DFT results

| Crystal | Symmetry | Case | Functional | Remark | Result |
|---|---|---|---|---|---|
| lithium zirconium tungsten oxide (Li2ZrWO6) | No. 83 | - | PBEsol | - | lowest optical-branch frequency at the BZ center (negative for an imaginary mode) -258.5 cm^-1; orientationally averaged electronic relative permittivity εr,∞ 5.667 |
| GeSiO3 | No. 38 | - | PET-OMat-S (machine-learned potential) | - | lowest optical-branch frequency at the BZ center (negative for an imaginary mode) -59.78 cm^-1 |
| hafnium zirconium sulfide (HfZrS4) | No. 115 | - | PET-OMAD-S (machine-learned potential) | - | lowest optical-branch frequency at the BZ center (negative for an imaginary mode) -62.29 cm^-1 |
| Ge2SnSiO8 | Immm | - | rigid-ion Morse (force field) | - | lowest optical-branch frequency at the BZ center (negative for an imaginary mode) -165.3 cm^-1 |
| WPCl | - | sheet, +4% biaxial strain in its plane | PET-OMAD-S (machine-learned potential) | - | lowest optical-branch frequency at the BZ center (negative for an imaginary mode) 191.0 cm^-1 |
| TaAlN2 | P-3m1 | - | MACE-MPA-0 (machine-learned potential) | - | lowest optical-branch frequency at the BZ center (negative for an imaginary mode) 133.8 cm^-1 |
| LiAg3Cl4 | C2/m | - | MACE-MPA-0 (machine-learned potential) | - | lowest optical-branch frequency at the BZ center (negative for an imaginary mode) 16.61 cm^-1 |
| chalcopyrite LiGaTe2 | No. 122 | - | LDA | - | lowest optical-branch frequency at the BZ center (negative for an imaginary mode) 41.04 cm^-1 |
| Ga3AsSb2 | I-4m2 | +1.2% uniaxial strain along [001] | r2SCAN | - | lowest optical-branch frequency at the BZ center (negative for an imaginary mode) 49.78 cm^-1 |
| CoNiSi2Sb2 | No. 160 | - | MACE-MPA-0 (machine-learned potential) | - | lowest optical-branch frequency at the BZ center (negative for an imaginary mode) 61.38 cm^-1 |
| MoTe2 | Pnnm | - | PET-OMat-S (machine-learned potential) | - | lowest optical-branch frequency at the BZ center (negative for an imaginary mode) 80.57 cm^-1 |
| SnGeO4 | No. 65 | under +0.75% shear between [010] and [001] | PBE | - | lowest optical-branch frequency at the BZ center (negative for an imaginary mode) 120.5 cm^-1 |
| tungsten molybdenum oxide (WMoO4) | No. 187 | - | r2SCAN+rVV10 | - | lowest optical-branch frequency at the BZ center (negative for an imaginary mode) 30.13 cm^-1 |
| alpha-Ti | P63/mmc | +1.5% biaxial strain in the (0001) plane | r2SCAN | - | lowest optical-branch frequency at the BZ center (negative for an imaginary mode) 151.5 cm^-1 |
| hafnium tungsten oxide (HfWO5) | No. 51 | at 2.5 GPa | PET-MAD-S 1.6 (machine-learned potential) | - | lowest optical-branch frequency at the BZ center (negative for an imaginary mode) -243.1 cm^-1 |
| tungsten hafnium telluride (WHfTe4) | - | two-dimensional (2D) nanosheet | PBE | - | lowest optical-branch frequency at the BZ center (negative for an imaginary mode) 50.24 cm^-1 |
| GeSiO4 | No. 216 | - | RPBE | - | lowest optical-branch frequency at the BZ center (negative for an imaginary mode) -148.5 cm^-1 |
| hafnium silicide (HfSi) | No. 65 | at the lattice parameters of TiSi | PBE | - | lowest optical-branch frequency at the BZ center (negative for an imaginary mode) 151.7 cm^-1 |
| orthorhombic Ca2Si | Pnma | +5.4% shear strain between [100] and [010] | PET-OMAD-S (machine-learned potential) | - | lowest optical-branch frequency at the BZ center (negative for an imaginary mode) 93.57 cm^-1 |
| wurtzite CdS | P63mc | -2.4% uniaxial strain along [11-20], other dimensions held | PBEsol | - | lowest optical-branch frequency at the BZ center (negative for an imaginary mode) 35.98 cm^-1 |
| intermetallic YPtBi | No. 216 | - | BLYP | - | lowest optical-branch frequency at the BZ center (negative for an imaginary mode) 101.6 cm^-1 |
| rutile TiO2 | No. 136 | - | PBEsol | doubtful | lowest optical-branch frequency at the BZ center (negative for an imaginary mode) 82.80 cm^-1 |
| lutetium yttrium nitride (Lu2YN3) | No. 71 | - | PBEsol | - | lowest optical-branch frequency at the BZ center (negative for an imaginary mode) 116.4 cm^-1 |
| InTaS2Se2 | No. 6 | -0.5% biaxial strain parallel to (100) | PBE+D3(BJ) | - | lowest optical-branch frequency at the BZ center (negative for an imaginary mode) -133.6 cm^-1 |